DFT results

GaGd3MnS7 in P63
functional: r²SCAN
average on-site force constant of Gd: 113 N/m
average on-site force constant of Mn: 82 N/m
average on-site force constant of Ga: 194 N/m
average on-site force constant of S: 118 N/m

CH3NH3F in R3m
functional: r2SCAN+rVV10
average on-site force constant of C: 856 N/m
average on-site force constant of H: 232 N/m
average on-site force constant of N: 922 N/m
average on-site force constant of F: 58 N/m